Computed values

formula, symmetry, system, functional, remark, result
In-Zn-O in the amorphous phase (In:Zn at. ratio 2:1), -, "In atom (bonded to 6 O at 2.08 to 2.37 Å), pristine, quenched model 7", HSE06 on r2SCAN geometries, "such values missed their lab check, which had only other elements; a learned potential made the glass", indium-115 quadrupolar coupling C_Q -271 MHz
wurtzite ZnO, P6₃mc, "nearest-neighbor Ag_Zn–N_O pair, charge -1, spin 1/2, about C3v symmetry, nucleus: O with 3 Zn at 1.92 to 1.93 Å and 1 Ag at 2.25 Å, 3.59 Å from the atom with the most spin, mean of 3 alike", DD-PBE0 on HSE06 geometries, -, a_iso(¹⁷O) -8.11 MHz; A_dip(¹⁷O) (A∥ = A_iso + 2A_dip) -5.17 MHz; e²qQ/h for ¹⁷O 1.56 MHz; site spin magnetisation (Voronoi-cell integration) 0.029 electrons
gas-phase abstraction Rh(EtCp)(chd) + CH3 → Rh(cyclo[C(CH2CH2)CHCHCHCH])(chd) + CH4, -, "chd: 1,3-cyclohexadiene", PBE0-D3(BJ)//ωB97X-D3(BJ), the same calculation in ωB97M-V missed its lab check on activation energies, "enthalpy of activation at 298 K (doublet pathway, from separated reactants) 39.9 kJ mol⁻¹"
amorphous In-Ga-Zn-O (In:Ga:Zn = 1:2:1), -, "mean spectrum of 64 random O atoms, no defects present, broadening width 1 eV, energy scale anchored to the peak measured in ZnO", LAK with a full core hole on r2SCAN geometries, such values missed their lab check; a learned potential made the glass, "E_onset (O K-edge, σ = 0.25 Mb) 532.12 eV; centroid energy of the O K-edge absorption spectrum between 528 and 548 eV 538.59 eV; oxygen K-shell absorption peak energy E_p (only peak) 534.4 eV"
Re-for-Ir substitution in amorphous Ir₄₅Ta₅₅, -, averaged over the different sites, r2SCAN, not checked against measurements; a learned potential made the glass; only 2 sites gave a value; sites were chosen for an easy hop of the host's atom, binding energy to a neighboring Ir vacancy (positive = attractive) -0.06 eV; barrier to jump into a neighbouring Ir vacancy 1.00 eV
amorphous In-Ga-Zn-O (In:Ga:Zn = 1:1:2), -, "18 In atoms, pristine, quenched model 8", r2SCAN, not checked against measurements; a learned potential made the glass, "average initial-state In 1s binding energy shift of the 8 atoms coordinated by 5 O, relative to the average over all In atoms 0.07 eV; average initial-state In 1s binding energy shift of the 8 atoms coordinated by 6 O, relative to the average over all In atoms -0.18 eV"
bare NiAl(110), -, "ordered monolayer of the phosphonic acid C12H24F3O3P (R-PO(OH)2 → RPO3H* + ½ H2, R = 12,12,12-trifluorododecyl), 4.33 molecules per nm², 1 per cell", optB88-vdW on rev-vdW-DF2 geometries, not checked against measurements; noisy by about 0.05 eV, bare-surface work function Φ_0 4.92 eV
a single Hf adatom on Pd(111), -, -, transition-state theory on PBEsol, "the same calculation in r2SCAN+rVV10 missed its lab check on barriers; only a scale, as the barrier is under 3 kT", per-path rate constant for hopping in the lowest-barrier direction at 250 °C 1.3e+11 s⁻¹; per-path rate constant for hopping in the lowest-barrier direction at 400 °C 2.5e+11 s⁻¹
hexagonal La₂O₃, P-3m1, "nearest-neighbor Y_La–Hᵢ pair, charge -1, Cs symmetry, local vibrational mode: the 2nd highest of 4", HSE06 at r2SCAN's lattice, -, "harmonic vibrational frequency (70-site supercell, single k-point) 982 1/cm"
NiSi₂, Fm-3m, "randomly distributed substitutional Al on Si sites, 2.9 defects per 100 lattice sites, i.e. 4% of the Si sublattice, static lattice, directionally averaged", LDA + Kubo-Greenwood on PBEsol geometries, "over 15% unsure, as the sampled cells differ; the extrapolation to zero broadening is over 20% unsure", electrical resistivity in the T → 0 limit 6.2 μΩ cm; concentration-normalised residual resistivity of the defects 2.1 μΩ cm per % of sites
"EtOH adsorbed on bare tetragonal SrTiO3(001), SrO-ended", -, "coverage 0.83 per nm², reacted: split into C2H5O (on Sr) and H (on O), 1 O-H bond opened", RPBE-D3//r2SCAN+rVV10, not checked against measurements; the real surface's reconstruction is left out, reactive adsorption energy relative to the gas-phase molecule (negative = exothermic) -1.56 eV
GaN, P6₃mc, "knocked-on gallium atom, wurtzite phase, 51.4 eV PKA bonded to 4 N, 192 atoms, T = 0 K, launched ~3° off [10-10] and 59° off the vector to a bonded neighbor, aimed to miss the N atom 3.7 Å ahead by 0.6 Å, one MD run", r2SCAN molecular dynamics, -, E_pot(t = 57.77 fs) − E_pot(perfect crystal) 33.16 eV; E_pot(t = 87.71 fs) − E_pot(perfect crystal) 37.09 eV; E_pot(t = 129.51 fs) − E_pot(perfect crystal) 38.56 eV; E_pot(t = 195.94 fs) − E_pot(perfect crystal) 29.29 eV; E_pot(t = 291.35 fs) − E_pot(perfect crystal) 29.05 eV; E_pot(t = 434.03 fs) − E_pot(perfect crystal) 26.75 eV